compound; symmetry; case; functional; result
monoclinic Ag2CdGeSeTe3; Cm, no. 8; -; SevenNet-0 (machine-learned potential); ΔH_f -0.2 eV atom⁻¹
(101)-oriented tetragonal YbPb surface; P4/mmm, no. 123; 5.5-Å-thick slab; r²SCAN; calculated electronic band gap 0.0 eV
orthorhombic Sc5Si2Sb; Fmmm, no. 69; Ta_Sc (4-fold site), substituted fraction x = 1/20; r²SCAN; energy of substitution 0.6 eV
tetragonal Cs2PtF4Cl2; I4/mmm, no. 139; -; r²SCAN; orientationally averaged effective hole mass (harmonic average) 2.467 mₑ
rhombohedral YRh2PdGa4; R-3m, no. 166; neutral Ga_Pd, 32-atom simulation cell; r²SCAN; "mean outward NN displacement Δr around the defect 0.044 Å; largest displacement magnitude among host-lattice atoms 0.063 Å"
(100)-oriented orthorhombic Co2Pd6Ni surface; Fmmm, no. 69; 7.6-Å-thick slab; r²SCAN; "electronic density of states near the Fermi level (within about 0.2 eV) 0.890 states/eV per atom; spin polarization P close to the Fermi level -64.08 %; maximum spin magnetic moment on a single atom 2.333 μ_B"
(110)-oriented cubic Cs2RbFeF6 surface; Fm-3m, no. 225; 9.7-Å-thick slab; HSE06; surface energy σ 0.3 J m-2
HfZrCN; P3m1; P substituting for C (site 1 of 3), 8.33% P; r²SCAN; "unit cell dimension a 3.288 Å; c-axis lattice parameter 16.09 Å; average distance from the dopant site to its 6 nearest neighbors 2.445 Å; per-atom volume change ΔV/V_0 1.696 %"
trigonal Ti8In2C3N3; P-3m1, no. 164; -; r2SCAN+D3(BJ)-ATM; ΔH_f -1.3 eV atom⁻¹
hexagonal Ni3GeTe2; P6_3/mmc, no. 194; 2D sheet, 1 monolayer; LDA; energy of cleavage 0.4 J m-2
(10-10)-oriented hexagonal Nb2CoAl3 surface; P6_3/mmc, no. 194; 4.4-Å-thick slab; GGA-PBEsol; surface energy σ 2.2 J m-2
(010)-oriented orthorhombic WAlO4 surface; Cmmm, no. 65; 13.3-Å-thick slab; LDA; electronic density of states near the Fermi level (within about 0.2 eV) 0.360 states/eV per atom
trigonal BaTiV2O8; P-3m1, no. 164; -; HSE06; volume per atom 16 A^3/atom
triclinic Ag2Cu4O7F; P1, no. 1; two solute atoms near each other; GGA-PBEsol; "electronic density of states near the Fermi level (within about 0.4 eV) 0.488 states/eV per atom; E_int of the pair (< 0 for attraction) -0.081 eV"
TlSe-type InGaSe2; I4/mcm; (100) surface, 12.2 Å film; LDA; surface energy σ 0.3 J m-2
GdCu2O4; I41/a; neutral Gd vacancy, 28-atom cell; GGA-PBEsol; "electronic density of states near the Fermi level (within about 0.4 eV) 0.345 states/eV per atom; spin polarization P close to the Fermi level -2.98 %; cell spin magnetic moment 20.78 μ_B; maximum spin magnetic moment on a single atom 6.875 μ_B"